| Compound | Space group | System | Theory | Remark | Result |
|---|---|---|---|---|---|
| Au5Ag2In6Sb2 (gold silver indium antimonide) | P1 | - | HSE06 hybrid DFT | - | near-Fermi-level density of states (DOS, window half-width ≈ 0.4 eV) 0.271 states/eV per atom |
| Sn6GeSi3 | P1 | neutral Si vacancy (next to 1 Ge and 3 Si), 30-atom cell | r2SCAN meta-GGA | doubtful: a label or description may not fit the structure that was computed | near-Fermi-level density of states (DOS, window half-width ≈ 0.4 eV) 0.235 states/eV per atom |
| hexagonal WC | P-6m2 | Nb_W, sublattice concentration 1/18 | r2SCAN meta-GGA | - | near-Fermi-level density of states (DOS, window half-width ≈ 0.4 eV) 0.190 states/eV per atom |
| ordered Ge1.75Si0.25C | P3m1 | Si_Ge^0 (site 5 of 7), 36 atoms/cell | r2SCAN+SOC | - | near-Fermi-level density of states (DOS, window half-width ≈ 0.4 eV) 0.173 states/eV per atom |
| Sr-Pt-Ag-Sn compound Sr2Pt3AgSn4 | P-4m2 | Ag_Pt^0 (4-fold site), 30 atoms/cell | HSE06 hybrid DFT | - | near-Fermi-level density of states (DOS, window half-width ≈ 0.4 eV) 0.357 states/eV per atom |
| Y-Zr-Pd compound Y2ZrPd9 | P4/mmm | Pt_Pd (site 4 of 4), sublattice concentration 1/18 | r2SCAN meta-GGA | - | near-Fermi-level density of states (DOS, window half-width ≈ 0.4 eV) 0.359 states/eV per atom |
| ordered Ta0.5Nb0.5W0.5Mo0.5 | F-43m | Va_Mo^0, 32 atoms/cell | r2SCAN meta-GGA | - | near-Fermi-level density of states (DOS, window half-width ≈ 0.4 eV) 0.753 states/eV per atom |
| Mg-Zr compound Mg3Zr4 | P6_3/m | - | r2SCAN meta-GGA | - | near-Fermi-level density of states (DOS, window half-width ≈ 0.4 eV) 0.813 states/eV per atom |
| Mo-Al compound Mo2Al | P-3m1 | - | OFR2 | - | near-Fermi-level density of states (DOS, window half-width ≈ 0.4 eV) 0.502 states/eV per atom |
| Ca-Mg-Sc compound CaMg5Sc4 | P4/mmm | - | OFR2 | - | near-Fermi-level density of states (DOS, window half-width ≈ 0.4 eV) 1.008 states/eV per atom |
| Hf8C3N4 | C2/m | Si_C (site 1 of 2), sublattice concentration 1/6 | DFT (PBEsol) | - | near-Fermi-level density of states (DOS, window half-width ≈ 0.4 eV) 0.258 states/eV per atom |
| Hf2Zr2VSe10 | C2/m | - | r2SCAN+D3(BJ) | - | near-Fermi-level density of states (DOS, window half-width ≈ 0.4 eV) 0.264 states/eV per atom; spin polarization near E_F 52.35 %; max. atomic spin moment m_s 1.474 μ_B |
| MgTi2FeIr2Ga2 | P-4m2 | Ti_Ir^0 (8-fold site), 32 atoms/cell | DFT (PBEsol) | - | near-Fermi-level density of states (DOS, window half-width ≈ 0.4 eV) 0.594 states/eV per atom; spin polarization near E_F -7.78 %; total magnetization of the cell 1.121 μ_B; max. atomic spin moment m_s 0.621 μ_B |
| Mg-Ni compound Mg5Ni | P-62m | Mg_Ni^0, 36 atoms/cell | MS-B86bl | - | near-Fermi-level density of states (DOS, window half-width ≈ 0.4 eV) 0.395 states/eV per atom |
| Ca2Cu3NiAs4 (calcium copper nickel arsenide) | P-4m2 | - | rMS-RPBEl | - | near-Fermi-level density of states (DOS, window half-width ≈ 0.4 eV) 0.373 states/eV per atom |
| Ti4SnN2O | P-6m2 | - | DFT-LDA | - | near-Fermi-level density of states (DOS, window half-width ≈ 0.4 eV) 0.530 states/eV per atom |